Simulation summary

With r2SCAN+rVV10, we obtain for P63/mmc RhTe(10-11) on Fm-3m CaF2(111) a minimum interfacial distance of 2.31 Å and an interfacial dipole shift of 1.04 eV.
Calculations on the hexagonal TaB2 (0001)/tetragonal AlGaAs2 (100) [zincblende (110)] interface, coincidence cell 2 with r2SCAN+rVV10 yield a minimum interfacial distance of 2.53 Å and an interfacial dipole shift of 0.644 eV.
With r2SCAN+rVV10, we obtain for the hexagonal LiPd (0001)/trigonal GaPO4 (0001) interface, coincidence cell 2 a minimum interfacial distance of 1.83 Å and an interfacial dipole shift of -0.657 eV.
Calculations on I-4 Ni3P(110) on F-43m ScPdSb(110) with r2SCAN+rVV10 yield a minimum interfacial distance of 2.50 Å and an interfacial dipole shift of 0.830 eV.
Calculations on the cubic Ag (100)/cubic Cs2ZrCl6 (100) interface, coincidence cell 4 with r2SCAN+rVV10 yield a minimum interfacial distance of 3.01 Å and an interfacial dipole shift of 1.17 eV.
With r2SCAN+rVV10, we obtain for Pmmn Cu3Al(001) on Pm-3m SrTiO3(110) a minimum interfacial distance of 1.81 Å and an interfacial dipole shift of 0.607 eV.
Calculations on P-3m1 SrMg2Sb2(0001) on P3221 SiO2(10-10) with r2SCAN+rVV10 yield a minimum interfacial distance of 1.88 Å.
With r2SCAN+rVV10, we obtain for the cubic LaSb (100)/orthorhombic ZrO2 (100) interface a minimum interfacial distance of 2.31 Å and an interfacial dipole shift of -0.507 eV.
With r2SCAN+rVV10, we obtain for the cubic Ir (111)/cubic K2Pt (111) interface a minimum interfacial distance of 2.69 Å and an interfacial dipole shift of 4.18 eV.
Calculations on Fm-3m PaAs(100) on Fm-3m BaO(100), fit 2 with r2SCAN+rVV10 yield a minimum interfacial distance of 2.05 Å and an interfacial dipole shift of 2.80 eV.
Calculations on Fm-3m Pt(111) on F-43m InP(111)B with r2SCAN+rVV10 yield a minimum interfacial distance of 2.30 Å and an interfacial dipole shift of 0.763 eV.
Calculations on the hexagonal Zr (0001)/hexagonal WS2 (0001) interface with r2SCAN+rVV10 yield a minimum interfacial distance of 2.59 Å and an interfacial dipole shift of -0.185 eV.
With r2SCAN+rVV10, we obtain for the cubic Ag (111)/monoclinic B4C (010) interface a minimum interfacial distance of 2.18 Å.
Calculations on the hexagonal TiB2 (0001)/cubic Cs2GeF6 (111) interface with r2SCAN+rVV10 yield a minimum interfacial distance of 1.87 Å and an interfacial dipole shift of 3.49 eV.
With r2SCAN+rVV10, we obtain for the cubic ScPd3 (100)/orthorhombic CaSnO3 (010) interface a minimum interfacial distance of 2.02 Å and an interfacial dipole shift of 0.243 eV.
Calculations on the hexagonal Pd2Si (11-21)/tetragonal ZnF2 (101) interface with r2SCAN+rVV10 yield a minimum interfacial distance of 1.78 Å and an interfacial dipole shift of -0.184 eV.
With r2SCAN+rVV10, we obtain for the cubic Ti2C (111)/orthorhombic Ag2SeO4 (001) interface a minimum interfacial distance of 1.90 Å and an interfacial dipole shift of -0.740 eV.
Calculations on the cubic CoSi (110)/orthorhombic MoO3 (100) interface with r2SCAN+rVV10 yield a minimum interfacial distance of 1.61 Å and an interfacial dipole shift of -1.34 eV.
Calculations on the orthorhombic Ta5B6 (010)/cubic HfN (100) interface with r2SCAN+rVV10 yield a minimum interfacial distance of 2.23 Å.
Calculations on the cubic ErSb (100)/tetragonal InGaAs2 (100) [zincblende (110)] interface with r2SCAN+rVV10 yield a minimum interfacial distance of 2.67 Å and an interfacial dipole shift of -0.349 eV.
Calculations on the cubic FeNi3 (110)/trigonal SiO2 (10-10) interface with r2SCAN+rVV10 yield a minimum interfacial distance of 1.94 Å.
Calculations on the cubic TiN (100)/trigonal BaMg2Bi2 (0001) interface with r2SCAN+rVV10 yield a minimum interfacial distance of 2.18 Å and an interfacial dipole shift of -0.473 eV.
Calculations on the cubic YAg (110)/hexagonal GaN (11-20) interface with r2SCAN+rVV10 yield a minimum interfacial distance of 2.21 Å and an interfacial dipole shift of -1.21 eV.
With r2SCAN+rVV10, we obtain for the cubic LiGa (110)/orthorhombic Sc2Te3 (001) interface a minimum interfacial distance of 2.68 Å and an interfacial dipole shift of -1.12 eV.